DFT results

crystal  space group  functional  shear modulus [GPa]  E-modulus [GPa]  Poisson's ratio (μ)  ρ_calc [g/cm³]  bulk modulus [GPa]  universal anisotropy index A^U  experiment
VMo  Cmmm  DFT (r2SCAN)  74.8  203  0.36  8.47  234  1.2  -
YRh2B2  Fddd  DFT (r2SCAN)  45.5  126  0.39  7.37  185  1.9  -
BaHI  P4/nmm  r²SCAN+rVV10  17.8  44.4  0.25  5.16  28.8  0.52  density = 4.8 g/cm³ (PbClF type, 298 K)
Tl2Cr2O7  P-1  DFT (r2SCAN)  8.0  21.4  0.34  5.62  19.5  3.5  density = 5.5 g/cm³